{"compound": "Zn₂Cu₂Ca₃P₄", "space_group": "P3̄m1", "method": "r2SCAN + spin-orbit coupling", "spin-orbit-induced spin splitting in the valence band [meV]": 0.00, "valence-band spin-splitting coefficient α [eV Å]": 0.00, "CB spin splitting [meV]": 0.00, "CB spin-splitting coefficient α [eV Å]": 0.00}
{"compound": "LaZnTl", "space_group": "P63/mmc", "method": "DFT-r2SCAN", "real part of the dielectric constant at a wavelength of 633 nm": -1.7, "absorptive part ε2 of the complex permittivity for 633 nm light": 18}
{"compound": "VNiMg₁₄O₁₆", "space_group": "P4/mmm", "method": "r2SCAN+U", "volume per atom [Å3/atom]": 9.3}
{"compound": "FeBa₃O₄", "space_group": "R3̄c", "method": "r2SCAN+U", "site-averaged Fe spin moment (incl. induced contributions) [Bohr magnetons]": 4}
{"compound": "Ac2HgIO8", "space_group": "C2/m", "method": "DFT-r2SCAN", "heat of formation [eV atom⁻¹]": -1.75}
{"compound": "PdCs₃H₇", "space_group": "P4/mbm", "method": "DFT-r2SCAN", "mean Bader basin volume V_Bader of Cs [Å3]": 39.2, "mean Bader basin volume V_Bader of Pd [Å3]": 19.0, "mean Bader basin volume V_Bader of H [Å3]": 11.9}
{"compound": "Sc₈C₂N₃", "space_group": "C2/m", "method": "DFT-r2SCAN", "Drude plasma energy ħΩ_p [eV]": 2.20, "RMS Fermi velocity [×10⁵ m/s]": 2.97, "product of resistivity and mean free path [×10⁻¹⁶ Ω m²]": 30.8, "minimum unscreened plasma frequency [eV]": 1.56, "maximum plasma frequency [eV]": 2.53, "product of bulk resistivity and mean free path (ρ0λ) along the optimal axis [×10⁻¹⁶ Ω m²]": 23.7}
{"compound": "Rb4K2BiAs", "space_group": "P-6m2", "method": "r2SCAN+rVV10", "energy spacing of the two uppermost valence bands [eV]": 0.00}
{"compound": "bismuth orthoborate", "space_group": "P2/c", "method": "r2SCAN shifted to the HSE06 gap", "direct absorption edge (α = 1 μm⁻¹) [eV]": 4.10, "theoretical onset–gap separation (E_onset − E_gap) [eV]": 0.32, "direct absorption edge (α = 10 μm⁻¹) [eV]": 4.72, "absorption coefficient at 589 nm from direct transitions [per μm]": 0.00, "theoretical maximum power conversion efficiency of a 0.5 μm thick solar cell from direct absorption [%]": 0.0}
{"compound": "Ru₂Sr₃Ge₇", "space_group": "Cmmm", "method": "DFT-r2SCAN", "mean Bader basin volume V_Bader of Sr [Å3]": 18.0, "mean Bader basin volume V_Bader of Ru [Å3]": 21.4, "mean Bader basin volume V_Bader of Ge [Å3]": 23.1}
{"compound": "NbTiI₆", "space_group": "C2/m", "method": "r2SCAN+U+rVV10", "m(Nb) [Bohr magnetons]": 1.27}
{"compound": "RhAlCa₂O₆", "space_group": "P2₁/c", "method": "DFT-r2SCAN", "magnitude of CQ(Al) [MHz]": 0.645, "frequency of the uppermost Al NQR line [MHz]": 0.190, "EFG tensor eigenvalue Vzz for Rh [×10²¹ V/m²]": 1.47, "η of the EFG at Rh": 0.63}
{"compound": "Ga₈Cu₄Y", "space_group": "I4/mmm", "method": "DFT-r2SCAN", "heat of formation [eV atom⁻¹]": -0.22}
{"compound": "Ga₆RuSr", "space_group": "P4/mmm", "method": "DFT-r2SCAN", "reflection dip wavelength λ_dip [nm]": 410, "reflectivity at the dip [%]": 48}
{"compound": "ZrAcAsO₂", "space_group": "Cmcm", "method": "DFT-r2SCAN", "shear modulus [GPa]": 68.4, "Young's modulus of elasticity [GPa]": 173, "Poisson's ratio ν": 0.26, "ρ [g cm⁻³]": 7.70, "K [GPa]": 121, "elastic anisotropy (universal index)": 0.25}
{"compound": "Nb₂Co₂O₇", "space_group": "C2/m", "method": "r2SCAN+U", "Co 3d electron count per atom (filled states)": 7.1, "mean energy of the filled cobalt 3d states measured from the valence band edge [eV]": -2.61, "Nb 4d electron count per atom (filled states)": 2.6, "mean energy of the filled niobium 4d states measured from the valence band edge [eV]": -4.30, "O 2p electron count per atom (filled states)": 4.9, "mean energy of the filled oxygen 2p states measured from the valence band edge [eV]": -3.12}
{"compound": "Zn₄CuRh₃", "space_group": "I4/mmm", "method": "DFT-r2SCAN", "average Bader charge of Rh [e]": -0.55, "average Bader charge of Cu [e]": 0.02, "average Bader charge of Zn [e]": 0.40}
{"compound": "VNbGe₂Sb₂", "space_group": "P4mm", "method": "DFT-r2SCAN", "volume per atom [Å3/atom]": 18.2}
{"compound": "ordered CsMg₀.₇₅Cd₀.₂₅F₃", "space_group": "R3̄m", "method": "DFT-HSE06", "theoretical minimum vertical gap between the valence and conduction bands [eV]": 7.82, "theoretical Eg^SOC [eV]": 7.72}
{"compound": "Au₄Pd₅", "space_group": "C2/m", "method": "DFT-r2SCAN", "C11 [GPa]": 220, "C12 [GPa]": 160, "C13 [GPa]": 129, "C22 [GPa]": 188, "C23 [GPa]": 165, "C33 [GPa]": 219}
{"compound": "Pu₃CdK₂O₁₂", "space_group": "P1̄", "method": "r2SCAN+U", "Pu–O nearest-neighbor distance [Å]": 1.77, "Cd–O nearest-neighbor distance [Å]": 2.26, "K–O nearest-neighbor distance [Å]": 2.78}
{"compound": "FeMnNb₆", "space_group": "I4/mmm", "method": "DFT-r2SCAN", "Nb 4d PDOS at EF (states/eV/Nb atom)": 0.77, "Mn 3d PDOS at EF (states/eV/Mn atom)": 0.89, "Fe 3d PDOS at EF (states/eV/Fe atom)": 0.67}
{"compound": "Pt₉IrMn₂", "space_group": "P4/mmm", "method": "DFT-r2SCAN", "D(EF) [per eV per atom]": 0.94}
{"compound": "Mn₅Si₃O₁₂", "space_group": "I4₁/a", "method": "r2SCAN+U", "ρ [g cm⁻³]": 4.41}